{"compound": "a-InGaO (In:Ga = 1:2)", "system": "O atom (bonded to 2 In and 1 Ga; 3.89 Å from the defect) at an O vacancy with two H 3.5 and 4.1 Å away (charge 0; as two H on metals; the missing O was bonded to 1 In and 2 Ga; the metals nearest to the vacant site are Ga at 2.0 Å, In at 2.0 Å, Ga at 2.3 Å, In at 3.0 Å and In at 3.5 Å)", "method": "r2SCAN", "remark": "such values missed their lab check; a learned potential made the glass", "¹⁷O QCC (C_Q) [MHz]": 5.72, "electric field gradient asymmetry parameter": 0.55}
{"compound": "a-InGaO (In:Ga = 1:5)", "system": "O atom (bonded to 3 Ga; 2.88 Å from the defect) (the higher in coupling of 2 such) at an O vacancy holding two H (charge 0; as two H on metals; the missing O was bonded to 3 Ga; nearest metals Ga at 1.9 Å, Ga at 1.9 Å, Ga at 2.1 Å, Ga at 3.1 Å and Ga at 3.6 Å)", "method": "HSE06 on r2SCAN geometries", "remark": "such values missed their lab check; a learned potential made the glass", "¹⁷O QCC (C_Q) [MHz]": 6.20}
{"compound": "amorphous In-Ga-Zn oxide (In:Ga:Zn = 3:1:1)", "system": "O atom (bonded to 4 In at 2.15 to 2.27 Å), defect-free, quenched sample 6", "method": "HSE06 on r2SCAN geometries", "remark": "such values missed their lab check; a learned potential made the glass", "¹⁷O QCC (C_Q) [MHz]": -1.36}
{"compound": "amorphous In-Ga-Zn-O (In:Ga:Zn = 1:2:1)", "system": "O atom (bonded to 2 In, 1 Ga and 1 Zn; 3.73 Å from the defect) at interstitial H (charge -1; as a hydroxyl; nearest metals Ga at 2.3 Å, Ga at 2.3 Å, Zn at 2.8 Å, Zn at 3.0 Å and In at 3.0 Å)", "method": "LAK on r2SCAN geometries", "remark": "such values missed their lab check; a learned potential made the glass; metals trap two of the electrons, and in HSE06 such forms are almost never as stable as charge +1; includes a lasting rearrangement of the glass", "¹⁷O QCC (C_Q) [MHz]": -3.23}
{"compound": "a-InZnO (In:Zn = 1:2)", "system": "O atom (bonded to 1 In and 3 Zn; 3.46 Å from the defect) at an O vacancy (charge 0; the missing O was bonded to 2 In and 2 Zn; nearest metals Zn at 1.5 Å, Zn at 1.6 Å, In at 2.3 Å, In at 2.6 Å and Zn at 2.9 Å)", "method": "r2SCAN", "remark": "such values missed their lab check; a learned potential made the glass", "¹⁷O QCC (C_Q) [MHz]": 2.08, "electric field gradient asymmetry parameter": 0.25}
{"compound": "a-GaZnO (Ga:Zn = 1:2)", "system": "O atom (neighbours Zn at 1.97 Å (which has 4 O), Zn at 1.97 Å (4 O), Zn at 1.98 Å (4 O), Zn at 2.25 Å (4 O); 2.31 Å from the defect) at an O vacancy (charge 0; the missing O was bonded to 4 Zn; nearest metals Zn at 1.7 Å, Zn at 1.8 Å, Zn at 2.0 Å, Zn at 3.1 Å and Zn at 3.3 Å)", "method": "HSE06 on r2SCAN geometries", "remark": "such values missed their lab check; a learned potential made the glass", "¹⁷O QCC (C_Q) [MHz]": 2.85, "electric field gradient asymmetry parameter": 0.41}
{"compound": "amorphous In-Ga-Zn-O (In:Ga:Zn = 3:2:1)", "system": "O atom (bonded to 2 In and 1 Ga; 3.02 Å from the defect) at interstitial H (charge -1; as a hydroxyl; nearest metals Ga at 2.4 Å, In at 2.8 Å, In at 3.0 Å, In at 3.2 Å and Ga at 3.2 Å)", "method": "LAK on r2SCAN geometries", "remark": "such values missed their lab check; a learned potential made the glass; it may ionize in a larger cell; metals trap two of the electrons, and in HSE06 such forms are almost never as stable as charge +1; includes a lasting rearrangement of the glass", "¹⁷O QCC (C_Q) [MHz]": 5.98}
{"compound": "amorphous In-Ga-Zn oxide (In:Ga:Zn = 2:1:1)", "system": "O atom (bonded to 3 In and 1 Ga; 2.48 Å from the defect) at an O vacancy holding one H (charge -1; as H on metal; the missing O was bonded to 3 In and 1 Zn; nearest metals Zn at 1.7 Å, In at 1.9 Å, In at 2.0 Å, In at 2.4 Å and Ga at 3.7 Å)", "method": "LAK on r2SCAN geometries", "remark": "such values missed their lab check; a learned potential made the glass; it may ionize in a larger cell; metals trap two of the electrons, and in HSE06 such forms are almost never as stable as charge +1", "¹⁷O QCC (C_Q) [MHz]": -1.93}
{"compound": "a-InZnO (In:Zn = 1:3)", "system": "O atom (bonded to 4 Zn; 3.23 Å from the defect) at an O vacancy (charge 0; the missing O was bonded to 1 In and 3 Zn; nearest metals In at 1.7 Å, Zn at 1.8 Å, Zn at 2.1 Å, Zn at 2.5 Å and In at 3.3 Å)", "method": "LAK on r2SCAN geometries", "remark": "such values missed their lab check; a learned potential made the glass; it may ionize in a larger cell", "¹⁷O QCC (C_Q) [MHz]": 2.25}
{"compound": "amorphous In-Ga-Zn-O (In:Ga:Zn = 1:4:1)", "system": "O atom (bonded to 3 Ga at 1.80 to 2.03 Å), quenched, defect-free, sample ID 6", "method": "r2SCAN", "remark": "such values missed their lab check; a learned potential made the glass", "¹⁷O QCC (C_Q) [MHz]": 4.88, "electric field gradient asymmetry parameter": 0.46}
{"compound": "a-GaZnO (Ga:Zn = 1:1)", "system": "O atom (bonded to 1 Ga and 3 Zn; 3.44 Å from the defect) at interstitial H (charge +1; as a hydroxyl; nearest metals Zn at 2.4 Å, Zn at 2.4 Å, Zn at 2.6 Å, Ga at 2.7 Å and Zn at 2.7 Å)", "method": "LAK on r2SCAN geometries", "remark": "such values missed their lab check; a learned potential made the glass; includes a lasting rearrangement of the glass", "¹⁷O QCC (C_Q) [MHz]": 0.88}
{"compound": "amorphous In-Ga-Zn-O (In:Ga:Zn = 1:1:2)", "system": "O atom (bonded to 3 In and 1 Zn; 3.98 Å from the defect) at interstitial H (charge +1; as a hydroxyl; nearest metals Zn at 2.4 Å, Zn at 2.6 Å, Zn at 2.8 Å, Ga at 2.9 Å and In at 3.0 Å)", "method": "r2SCAN", "remark": "such values missed their lab check; a learned potential made the glass; includes a lasting rearrangement of the glass", "¹⁷O QCC (C_Q) [MHz]": 1.80, "electric field gradient asymmetry parameter": 0.47}